{"compound": "Ti-Nb-Ga compound Ti5NbGa4", "space_group": "P4/mmm, No. 123", "method": "DFT (r2SCAN)", "abs. cross section per particle volume (small sphere in water, 400–700 nm) [μm²/μm³]": 14, "abs. cross section per particle volume (small sphere in water, 700–1350 nm) [μm²/μm³]": 4.1}
{"compound": "nickel tin telluride Ni12Sn3Te", "space_group": "P4/mmm, No. 123", "method": "DFT (r2SCAN)", "abs. cross section per particle volume (small sphere in water, 400–700 nm) [μm²/μm³]": 21, "abs. cross section per particle volume (small sphere in water, 700–1350 nm) [μm²/μm³]": 3.0}
{"compound": "lanthanum magnesium cobalt nitride La6Mg2CoN", "space_group": "I4/m, No. 87", "method": "DFT (r2SCAN)", "abs. cross section per particle volume (small sphere in water, 400–700 nm) [μm²/μm³]": 23, "abs. cross section per particle volume (small sphere in water, 700–1350 nm) [μm²/μm³]": 6.6}
{"compound": "Ba-Ca-Mg compound BaCa2Mg2", "space_group": "P4/mbm, No. 127", "method": "DFT (r2SCAN)", "abs. cross section per particle volume (small sphere in water, 400–700 nm) [μm²/μm³]": 39, "abs. cross section per particle volume (small sphere in water, 700–1350 nm) [μm²/μm³]": 6.9}
{"compound": "yttrium gold oxide Y4AuO7", "space_group": "C2/m, No. 12", "method": "DFT (r2SCAN)", "abs. cross section per particle volume (small sphere in water, 400–700 nm) [μm²/μm³]": 1.6, "abs. cross section per particle volume (small sphere in water, 700–1350 nm) [μm²/μm³]": 12}
{"compound": "BaPdIn5", "space_group": "P4/mmm", "method": "DFT (r2SCAN)", "abs. cross section per particle volume (small sphere in water, 400–700 nm) [μm²/μm³]": 17, "abs. cross section per particle volume (small sphere in water, 700–1350 nm) [μm²/μm³]": 3.0}
{"compound": "ZrTiIr2", "space_group": "Cmcm", "method": "DFT (r2SCAN)", "abs. cross section per particle volume (small sphere in water, 400–700 nm) [μm²/μm³]": 8.8, "abs. cross section per particle volume (small sphere in water, 700–1350 nm) [μm²/μm³]": 3.5}
{"compound": "CaMnNiAs2", "space_group": "I-4m2", "method": "DFT (r2SCAN)", "abs. cross section per particle volume (small sphere in water, 400–700 nm) [μm²/μm³]": 18, "abs. cross section per particle volume (small sphere in water, 700–1350 nm) [μm²/μm³]": 8.4}
{"compound": "Mo3NiPtN", "space_group": "P213", "method": "DFT (r2SCAN)", "abs. cross section per particle volume (small sphere in water, 400–700 nm) [μm²/μm³]": 8.5, "abs. cross section per particle volume (small sphere in water, 700–1350 nm) [μm²/μm³]": 2.7}
{"compound": "Nb5Ge3C", "space_group": "P63/mcm, No. 193", "method": "DFT (r2SCAN)", "abs. cross section per particle volume (small sphere in water, 400–700 nm) [μm²/μm³]": 13, "abs. cross section per particle volume (small sphere in water, 700–1350 nm) [μm²/μm³]": 4.6}
{"compound": "Y-Zn-Ga compound Y2Zn5Ga3", "space_group": "Ibam, No. 72", "method": "DFT (r2SCAN)", "abs. cross section per particle volume (small sphere in water, 400–700 nm) [μm²/μm³]": 14, "abs. cross section per particle volume (small sphere in water, 700–1350 nm) [μm²/μm³]": 6.0}
{"compound": "Ca-Y-Pd compound CaY3Pd12", "space_group": "P4/mmm, No. 123", "method": "DFT (r2SCAN)", "abs. cross section per particle volume (small sphere in water, 400–700 nm) [μm²/μm³]": 9.8, "abs. cross section per particle volume (small sphere in water, 700–1350 nm) [μm²/μm³]": 6.6}
{"compound": "SrPdGa2Ge", "space_group": "Imm2", "method": "DFT (r2SCAN)", "abs. cross section per particle volume (small sphere in water, 400–700 nm) [μm²/μm³]": 14, "abs. cross section per particle volume (small sphere in water, 700–1350 nm) [μm²/μm³]": 7.3}
{"compound": "Ni2RhZn", "space_group": "Cmmm", "method": "DFT (r2SCAN)", "abs. cross section per particle volume (small sphere in water, 400–700 nm) [μm²/μm³]": 16, "abs. cross section per particle volume (small sphere in water, 700–1350 nm) [μm²/μm³]": 3.4}
{"compound": "Y-Rh-Sn compound Y2Rh2Sn3", "space_group": "C2/m, No. 12", "method": "DFT (r2SCAN)", "abs. cross section per particle volume (small sphere in water, 400–700 nm) [μm²/μm³]": 17, "abs. cross section per particle volume (small sphere in water, 700–1350 nm) [μm²/μm³]": 5.7}
{"compound": "Zn7Al2", "space_group": "P-31m", "method": "DFT (r2SCAN)", "abs. cross section per particle volume (small sphere in water, 400–700 nm) [μm²/μm³]": 6.4, "abs. cross section per particle volume (small sphere in water, 700–1350 nm) [μm²/μm³]": 0.50}
{"compound": "Mn-Cu-Au-Zn compound MnCuAuZn", "space_group": "F-43m, No. 216", "method": "DFT (r2SCAN)", "abs. cross section per particle volume (small sphere in water, 400–700 nm) [μm²/μm³]": 31, "abs. cross section per particle volume (small sphere in water, 700–1350 nm) [μm²/μm³]": 2.1}
{"compound": "Cu8GaGe2", "space_group": "Immm", "method": "DFT (r2SCAN)", "abs. cross section per particle volume (small sphere in water, 400–700 nm) [μm²/μm³]": 23, "abs. cross section per particle volume (small sphere in water, 700–1350 nm) [μm²/μm³]": 2.6}
{"compound": "strontium gallium germanide Sr3Ga3Ge2", "space_group": "Cmcm, No. 63", "method": "DFT (r2SCAN)", "abs. cross section per particle volume (small sphere in water, 400–700 nm) [μm²/μm³]": 15, "abs. cross section per particle volume (small sphere in water, 700–1350 nm) [μm²/μm³]": 5.4}
{"compound": "ScTiNiSi2", "space_group": "C2/m", "method": "DFT (r2SCAN)", "abs. cross section per particle volume (small sphere in water, 400–700 nm) [μm²/μm³]": 15, "abs. cross section per particle volume (small sphere in water, 700–1350 nm) [μm²/μm³]": 5.8}
{"compound": "La-Ti-Ir-Ga compound LaTiIr2Ga", "space_group": "I-4m2, No. 119", "method": "DFT (r2SCAN)", "abs. cross section per particle volume (small sphere in water, 400–700 nm) [μm²/μm³]": 12, "abs. cross section per particle volume (small sphere in water, 700–1350 nm) [μm²/μm³]": 6.2}
{"compound": "Sr2Mg4SnGe3", "space_group": "P-4m2", "method": "DFT (r2SCAN)", "abs. cross section per particle volume (small sphere in water, 400–700 nm) [μm²/μm³]": 9.5, "abs. cross section per particle volume (small sphere in water, 700–1350 nm) [μm²/μm³]": 9.7}
{"compound": "scandium copper germanide Sc3Cu2Ge4", "space_group": "C2/m, No. 12", "method": "DFT (r2SCAN)", "abs. cross section per particle volume (small sphere in water, 400–700 nm) [μm²/μm³]": 12, "abs. cross section per particle volume (small sphere in water, 700–1350 nm) [μm²/μm³]": 4.9}
{"compound": "Sc4Cu3In", "space_group": "R-3m", "method": "DFT (r2SCAN)", "abs. cross section per particle volume (small sphere in water, 400–700 nm) [μm²/μm³]": 20, "abs. cross section per particle volume (small sphere in water, 700–1350 nm) [μm²/μm³]": 11}